Computed values

BaNi2Sn2O7 (space group I4/mmm) by rigid-ion Morse (force field) (remark: not the ground state) → shear modulus (Hill average) 90.21 GPa, Young's modulus (Hill average) 227.6 GPa, elastic constant C11 302.8 GPa, elastic constant C12 128.9 GPa, elastic constant C13 92.52 GPa, elastic constant C33 223.8 GPa